DFT results

Sn4Cu6Ag5Ni (space group Pm), neutral vacant Ag site (Va(Ag)) (site 4 of 5), 32 atoms/cell
functional: HSEsol
N(E) within ~0.4 eV of EF: 0.260 states/eV per atom

CuPdTl2F6 (space group I4/mmm), neutral vacant F site (Va(F)), 30-atom supercell, elemental reference states
functional: PET-MAD-S 1.6 (machine-learned potential)
defect formation energy: 3.04 eV

Ho2SbO2 (space group I4/mmm)
functional: r²SCAN
N(E) within ~0.2 eV of EF: 1.807 states/eV per atom
degree of spin polarisation around EF: -93.45 %
largest atomic spin magnetic moment: 3.804 μB

VTa2TiSi8 (space group C2), neutral Ti-on-Si antisite (Ti(Si)) (next to 2 Si, 4 Ta and 2 V), 36-atom supercell, elemental reference states
functional: rev-vdW-DF2
remark: doubtful: it includes the strain energy of another functional's geometry
defect formation energy: -0.06 eV